Ca₃Cr₂Si₃O₁₂ [Ia3̄d, No. 230] / r²SCAN / G: 96 GPa / Young's modulus E: 240 GPa; vs lab value: shear modulus 92 GPa (uvarovite, garnet, single crystal, 298 K)
CuWO₄ [P1̄, No. 2] / r2SCAN+U / volume per atom: 14 Å³ per atom
PbGeSe₂ [R3m, No. 160] / r2SCAN+rVV10 / volume per atom: 26 Å³ per atom
Mg3H4O [P-3m1], temperature: 300 / Boltzmann equation in r2SCAN+rVV10 / mean relative phonon linewidth at 300 K (dispersion-corrected r2SCAN): 1.4 % / off-diagonal share of the lattice thermal conductivity at 300 K from r2SCAN Boltzmann transport: 1.00 %
ScTa₂CN₂ [R3̄m, No. 166] / r²SCAN / G: 170 GPa / Young's modulus E: 430 GPa
ZrTeSe [P3m1], (0001) surface / r2SCAN+D4 / surface energy γ: 0.1 J/m^2
Mo₂P₄O₁₅ [P2₁, No. 4] / r2SCAN+DMFT at 600 K with no U on the anions / photon energy at which an insulator's DMFT absorption coefficient reaches 5 μm⁻¹: 4.0 eV / share of incident solar energy absorbed by a 200 nm thin film in DMFT: 10 % / DMFT absorption coefficient at 633 nm: 1.0 per μm / 633 nm optical reflectivity within DMFT: 8 %
Nb₃GaC [Cmcm, No. 63] / r²SCAN / volume per atom: 15 Å³ per atom
tetragonal PbTiO3 [P4mm] / r²SCAN / hydrostatic piezoelectric strain constant: 72.1 pC/N / minimum principal strain per unit electric field along the polar axis: -16.6 pC/N / maximum shear piezoelectric coefficient: 86.2 pC/N / maximum thickness-shear electromechanical coupling coefficient k²: 29.4 %
PtGe₂ [Fm3̄m, No. 225], (1 1 1) slab / r²SCAN / work function φ: 4.4 eV
Mn4Al3Si5 [P4mm] / r²SCAN / volume per atom: 12 Å³ per atom
GaAsO₄ [I4₁md, No. 109], temperature: 300, bands: hse06, carriers: electrons, doping: 19 / AMSET (r2SCAN's bands fitted to HSE06's, with spin-orbit coupling) / S (AMSET, ne = 10¹⁹ cm⁻³, T = 300 K): -114 uV/K / (S²σ)_max (n-type, T = 300 K, AMSET): 3.9 μW/(cm K²) / AMSET power factor at 300 K and optimal electron doping along the most favourable axis: 4.4 μW/(cm K²) / thermoelectric power factor (PF) anisotropy ratio, best/worst axis, with electron doping optimised for the best axis (AMSET, T = 300 K): 1.2 / ZT at optimal n-type doping (T = 300 K, assumed κL): 0.11
PdAu₂Be₃ [Cmcm, No. 63] / r²SCAN / net magnetization: 0.0 μB/atom
Tl₂GeTe₃ [P2₁/c, No. 14], temperature: 300 / r2SCAN+rVV10 / largest eigenvalue of κ_lat (r2SCAN, phonon BTE, T = 300 K): 0.28 W/(m·K) / average LTC at 300 K excluding isotope scattering, from r2SCAN Boltzmann transport calculations: 0.25 W/(m·K) / 4ph scattering rate Γ_4ph normalised by the total rate for heat-carrying modes at 300 K (BTE with r2SCAN force constants): 21.1 % / Λ at κ_cum/κL = 0.5 (r2SCAN phonon BTE, 300 K): 11.1 nm / r2SCAN phonon thermal conductivity in the a direction at 300 K from Boltzmann transport theory: 0.25 W/(m·K) / r2SCAN lattice thermal conductivity κL in the b direction at 300 K from the phonon Boltzmann equation: 0.23 W/(m·K); vs lab value: Tl2GeTe3 (Tl2SnTe3 type, Pnma): thermal conductivity 0.29 W/(m K) (298 K, lattice part)
Li4Al3Ti3Nb5O25 [Cm] / HSE06 / calculated band gap: 3.1 eV
CuMn₂P₂N₅ [Cmc2₁, No. 36] / r2SCAN+rVV10 / ΔEf: -0.6 eV per atom